Simulation summary

scandium trialuminide [Pm-3m, cubic], point defect B(i), in 1 bar B2H6 + 1 bar H2, provided no compound precipitates; RPBE on rescaled r²SCAN geometries (remark: not checked against measurements); log₁₀ solubility of B (B/host atomic ratio) at 100 °C: -13.9; log₁₀ solubility of B (B/host atomic ratio) at 400 °C: -5.5
shorted FeCAP made of (001)-oriented Pca21 Hf0.5Zr0.5O2 and (111)-oriented, titanium-terminated TiN electrodes, 8 cation planes thick, ordered alloy, rock-salt TiN strained to fit the film, abrupt single-domain model, polarization counted from cubic fluorite, with Ti in place of all the outermost cations at its top interface, polarized toward the top interface; r²SCAN+rVV10 (remark: not checked against measurements; sensitive to spin; the film became distorted at an interface); electric flux density D at mid-thickness of the film: 51.1 μC/cm²
SiI adsorbed on Si-terminated tetragonal MoSi2(112); r²SCAN+rVV10//rev-vdW-DF2 (remark: the same calculation in rev-vdW-DF2 missed its lab check; the surface itself rearranges; some starts fell apart, so it may be short-lived); formation energy relative to SiH4(g), HI(g) and H2(g): -1.24 eV
gas-phase conversion of SiH2I2 to SiH2IOCH3 via protonolysis by CH3OH with release of HI; r²SCAN-D4//ωB97X-D3(BJ) (remark: the same calculation in ωB97M-V missed its lab check on activation energies; a lower saddle may exist); H(TS) − H(separated reactants) at 298 K on the singlet (S = 0) surface: 40.8 kJ/mol
monoclinic hafnium oxide [P21/c, monoclinic], point defect Li(Hf), charge -2, spin 1/2, about C1 symmetry, nucleus: O with 3 Hf at 2.03 to 2.16 Å, 2.8 Å from the atom with the most spin; r²SCAN on HSE06 geometries (remark: this charge is never the stable one); ¹⁷O CQ: -1.05 MHz; net unpaired spin inside the atomic Voronoi polyhedron: 0.048 electrons
alpha-GeSe [Pnma], Ga on Ge's site; DD-RSH-CAM (remark: a charge may not be stable; this method missed its lab check); (0/+) thermodynamic transition level above the valence band edge: 0.38 eV; (0/+) thermodynamic transition level below the conduction band edge: 0.91 eV; (−/0) thermodynamic transition level above the valence band edge: 0.44 eV; (−/0) thermodynamic transition level below the conduction band edge: 0.84 eV
the gas-phase silylation MoO2Br2 + SiH2Cl2 → MoO2(SiHCl2)Br + HBr; ωB97X-D3(BJ); distance between the newly bonded H and Br atoms in the second product: 1.42 Å; Mayer bond order of the new H-Br bond in the second product: 0.99
the reaction RhCl(PF3)2* → RhCl(PF3)* + PF3* on Rh(111) precovered with 5.1 C2H5 per nm², 1.57 nm² cell; rev-vdW-DF2; dTS(Rh-P), breaking bond: 2.84 Å; abs(ν_imag) at the TS, rigid slab: 81 cm^-1; net atomic Bader charges summed over the adsorbate in the transition state: -0.53 e; ZPE correction to the forward barrier: -0.02 eV
one Zr atom on suspended single-layer 1H-MoS2 with two vertically aligned S vacancies, one per face, at the relaxed adatom position; r²SCAN+rVV10 (remark: this method missed its lab check); distance from the sheet's mid-plane: 1.98 Å
silicon, Sn(Si)-Pt(Si) associate, M_tot = 1 μ_B at q = +1, M_tot = 0 μ_B at q = 0; HISS (remark: the spin is unsure; from an extrapolated curve; such barriers missed their lab check, and real ones can be far lower); classical thermal barrier for hole capture from the 1D configuration-coordinate model, starting charge state 0: 0.23 eV
N on O's site in amorphous In-Ga-Zn oxide (In:Ga:Zn = 2:1:1), at an O site originally bonded to Ga at 1.87 Å, In at 2.10 Å, In at 2.25 Å; HSE06 (relaxed in HSE06) (remark: a learned potential made the glass; not checked against measurements, and a related check on crystals missed; one site in one model); energy of reaction of ½N2 with the oxygen vacancy of charge 0 to give a filled site of charge -1 (Fermi level at the bottom of the conduction band, negative if energetically favourable): 0.30 eV; energy of reaction of ½N2 with the oxygen vacancy of charge +2 to give a filled site of charge -1 (Fermi level at the bottom of the conduction band, negative if energetically favourable): 0.50 eV
surface reaction Al(N(CH3)2)(ads) → Al(ads) + N(CH3)2(ads) on RuAl(100) with Al termination; RPBE//rev-vdW-DF2 (remark: this method puts whole depositions too far uphill); surface reaction energy ΔE, each adsorbate in its own cell: 0.29 eV
wet-etch step in which aqueous HF2⁻ cleaves SiHF2-H at the Si-H bond, 3 extra explicit H2O, [etchant] = 1 M, associative pathway; PBE0-D3(BJ)/SMD//B3LYP-D4 (remark: this method missed its lab check; the change with temperature is unreliable); common logarithm of the transition-state theory (TST) rate per bond per second in 1 molar etchant at 80 °C: 6.5
Si dangling bond back-bonded to two N and one O near the Si4O5N2/Si(001) interface, 1.9 Å into the amorphous Si4O5N2 from interface 1, total charge 0, reaction: Si• + HCl → Si-Cl + H; r²SCAN+rVV10 (remark: one path at one site in one model; an end point may not be fully relaxed; not checked against measurements); initial-state energy relative to the isolated neutral dangling bond and gas-phase HCl: -0.55 eV; energy at the top of the minimum-energy path relative to the unreacted neutral dangling bond and isolated HCl: 0.30 eV; relative energy of the final state (zero: separated neutral dangling bond and HCl gas molecule): -0.22 eV; reaction energy from isolated reactants to isolated products: -0.08 eV
clean molybdenum (110) surface, reaction Mo(NtBu)2(NMe2)2 → Mo(NtBu)2(NMe2)* + NMe2* (Mo(NtBu)2(NMe2)2 = bis(tert-butylimido)bis(dimethylamido)molybdenum) at a full inhibitor layer of pyridine (bound by pyridine → C5H4N* + ½ H2; 4.6 per nm²), less one molecule per cell,, supercell area 1.54 nm², p_gas = 10 Pa; transition-state theory on rev-vdW-DF2//r²SCAN+rVV10 (remark: not checked against measurements; from a constrained structure, not a true saddle; its electronic state is in doubt; the top may be a constrained point on the way into the layer; with estimated vibrations); Ea(from adsorbed state, 250 °C) in the Arrhenius rate law: 2.30 eV; log10(k/s⁻¹) from the adsorbed state at 250 °C: -12.7
amorphous In-Ga oxide (In:Ga = 3:1), In atom (neighbours O at 2.11, 2.13, 2.14, 2.18, 2.22 and 2.28 Å; nearest metal In at 3.16 Å; 2.71 Å from the defect) at interstitial H (charge +1; as a hydroxyl; nearest metals In at 2.4 Å, Ga at 2.7 Å, In at 2.7 Å, In at 2.8 Å and In at 2.9 Å); r²SCAN ΔSCF (remark: not checked against measurements; a learned potential made the glass; without the cell's charged background, about 0.2 eV higher per unit of positive charge); In 3d XPS binding energy shift vs. the mean over In atoms in the defect-free film: -0.08 eV
the reaction MoF* → Mo* + F* on Si-terminated Mo5Si3(110); harmonic transition-state theory on r²SCAN+rVV10//rev-vdW-DF2 (remark: the same calculation in rev-vdW-DF2 missed its lab check on barriers); 200 °C forward rate constant, log10(k/s⁻¹): -3.2; 300 °C forward rate constant, log10(k/s⁻¹): -0.4; 400 °C forward rate constant, log10(k/s⁻¹): 1.5; base-10 logarithm of the per-site reverse rate constant in s⁻¹ at 300 °C and unit coverages: 7.2
a bilayer of WSSe (Se-W-S from the bottom) on MoSSe (Se-Mo-S from the bottom) in AbA BcB stacking, sites lettered from the bottom, anions in capitals, strained to a common lattice; DFT-LDA (remark: not checked against measurements); distance from the top atomic plane of the lower layer to the bottom atomic plane of the upper layer: 3.017 Å; dipole potential step (upper vacuum relative to lower vacuum): -1336.9 mV; rigid-layer shear (C) mode frequency: 18.3 cm^-1; interlayer breathing mode of rigid layers: 30.1 cm^-1
4H-silicon carbide [P63mc, hexagonal], N(i)-N(i) associate, 4H polytype, charge +1, spin 1/2, about C1 symmetry, nucleus: C with 4 Si at 1.79 to 1.91 Å, 2.79 Å from the atom with the most spin; HSE06 hybrid DFT (remark: this charge is never the stable one); ¹³C hyperfine A-tensor eigenvalue closest to zero: 17.0 MHz; principal ¹³C hyperfine coupling constant of intermediate magnitude: 17.2 MHz; principal ¹³C hyperfine coupling constant of largest magnitude: 27.7 MHz; part of the ¹³C hyperfine constant a_iso due to core-electron spin polarization: -3.34 MHz
vacancy-compensated antipolar Pbca-Hf0.5Zr0.5O2 (6.25 cation% La, 6.25 cation% Ga, 3.12% of O sites vacant), zero stress, one Hf14Zr14La2Ga2O62 special quasirandom structure (SQS); r²SCAN+rVV10 (remark: not checked against measurements); energy relative to the polar orthorhombic Pca2_1 phase: -3.6 meV per formula unit
the asymmetric 46.4° grain boundary (12 -11 5)/(16 -3 -5) (Σ29) in CsCl-type RhAl; r2SCAN meta-GGA; distance from the center of the largest interstitial hole to the nearest nucleus: 2.10 Å
dissociation of adsorbed NiI into adsorbed Ni and I on Ni(111); optB88-vdW//rev-vdW-DF2 (remark: the same calculation in rev-vdW-DF2 missed its lab check); energy barrier for the surface reaction from the adsorbed initial state: 0.14 eV
amorphous indium-gallium oxide (1:5 In:Ga), Ga atom (neighbours O at 1.84, 1.87, 1.90 and 1.98 Å; nearest metal In at 2.96 Å; 4.84 Å from the defect) at an O vacancy holding one H (charge 0; as H on metal; the missing O was bonded to 3 Ga; nearest metals Ga at 1.6 Å, Ga at 1.9 Å, Ga at 2.3 Å, Ga at 3.4 Å and Ga at 3.6 Å); LAK on r²SCAN geometries (remark: a learned potential made the glass; this form is never the stable one in HSE06); s-like net spin within the atom's PAW radius: 0.003 electrons; on-site p spin magnetisation within the PAW radius: 0.003 electrons; d-orbital spin population in the atom's PAW sphere: 0.005 electrons
interstitial oxygen in amorphous indium gallium zinc oxide (In:Ga:Zn = 1:1:4), at a site where it rests at charge 0 as a peroxide ion, with O bonded to Zn at 1.94 Å, Zn at 2.02 Å, Zn at 2.26 Å, and O bonded to In at 2.11 Å, In at 2.19 Å, Fermi level at the conduction band minimum, against ½O2; HISS (remark: a learned potential made the glass; not checked against measurements, and a related check on crystals missed; one site in one model); defect formation energy, q = 0: 0.37 eV; defect formation energy, q = -2: -1.77 eV
Si–C bond-breaking reaction of Si(OH)3-CH2SiH3 (a cluster modeling SiC or SiCO) with F⁻ in water, 1 further explicit water, etchant at 1 mol/L, associative path; DLPNO-CCSD(T)/CBS//B3LYP-D4 plus ωB97M-V/SMD solvation (remark: this method missed its lab check; the change with temperature is unreliable; B3LYP-D4 and ωB97M-V disagree, so the saddle may be misplaced; with so few waters the separated reactants lie too high, so the etchant seems too reactive); common logarithm of the transition-state theory (TST) rate per bond per second in 1 molar etchant at 80 °C: -1.8
w-AlN:(Ti,C) with Ti substituting 4.17% of cations and C substituting 4.17% of anions, unstressed, one Al46Ti2C2N46 SQS, uniform polarity inversion across the flat-layer hexagonal state; DFT-LDA (remark: not checked against measurements); switching barrier Eb: 170.1 meV per formula unit; energy of the switched state referenced to the as-built state, dopants staying on the same sites: 14.8 meV per formula unit; spontaneous polarization Ps (half the switched charge along c): 133.8 μC/cm²
the reaction CH3NCH2CHN(CH3)CH3* → CH3NCH2CHN(CH2)CH3* + H* on Ni/Si-terminated NiSi(111); harmonic transition-state theory on rev-vdW-DF2 (remark: this method missed its lab check on barriers); 200 °C forward rate constant, log10(k/s⁻¹): 3.2; 300 °C forward rate constant, log10(k/s⁻¹): 5.1; 400 °C forward rate constant, log10(k/s⁻¹): 6.5; base-10 logarithm of the per-site reverse rate constant in s⁻¹ at 300 °C and unit coverages: 2.6
Ge dangling bond (backed by two Ge and one Si) with added H near the interface of SiO2 on relaxed Si0.25Ge0.75(001), 0.5 Å from interface 2 on the Si0.25Ge0.75 side; HSE06 hybrid DFT (remark: one site in one model; shallow levels aren't counted; a lower structure may be missing); stable charge state q for EF anywhere in the Si0.25Ge0.75 band gap: 0.00 e
first intermediate in the aqueous cleavage of the In-O bond of [In(OH)3-OSi(OH)3]⁻ (a cluster model of a silicate of In) by H2O2 (keeping its O-O bond), 3 further explicit waters, etchant at 1 mol/L, a path on which the metal first binds the new group; at this point: with the bond whole and a new group other than water on the metal; B3LYP-D4/C-PCM; distance between the central In and the leaving O: 2.106 Å
indium nitride, point defect H(i), defects of charge +1 at 1 × 10²⁰ cm⁻³, no scattering by free electrons or holes; HSE06 (partly with r²SCAN force constants) + T-matrix and Boltzmann transport (remark: the same calculation in r2SCAN missed its lab check on dopants that give free carriers; the defect's scattering is probably a little low; from a small supercell, whose images affect the defect strongly; rough, as an atom is too loosely held to be harmonic); mean defect-induced phonon scattering rate at 0.5 THz: 0.013 ns⁻¹; mean defect-induced phonon scattering rate at 1 THz: 0.25 ns⁻¹; mean defect-induced phonon scattering rate at 1.5 THz: 2.0 ns⁻¹; mean defect-induced phonon scattering rate at 2 THz: 18 ns⁻¹; mean defect-induced phonon scattering rate at 3 THz: 45 ns⁻¹; mean defect-induced phonon scattering rate at 4 THz: 34 ns⁻¹
NH2/NH-terminated amorphous Si3N4 (4.3 NH2/nm², 4.3 NH/nm²), reaction N-H* + Ru(C6H6)(chd) → N-Ru(C6H6)(chd·H)* (Ru(C6H6)(chd) = (benzene)(1,3-cyclohexadiene)ruthenium) at a full inhibitor layer of acetylacetone (enol) (bound by Hacac + NH2* → C5H7O2* + NH3; 3.4 per nm²), supercell area of 1.16 nm²; r²SCAN+rVV10 (remark: not checked against measurements; from a constrained structure, not a true saddle; its edge-sharing tetrahedra may be unusually reactive; one patch of a glass that a learned potential made; the slab has a lower form); transition-state level, with the zero of energy at the separated reactants: 5.50 eV; activation energy Ea referenced to the adsorbed state: 6.12 eV; TS energy on the inhibited surface relative to that on the uninhibited surface, each at its best site: 4.57 eV
planar-constrained hexagonal h-GaN with 16.7% of the cations replaced by Gd, zero stress, one Ga40Gd8N48 special quasirandom structure (SQS); r²SCAN+rVV10 (remark: not checked against measurements); energy relative to the wurtzite phase: 375.8 meV per formula unit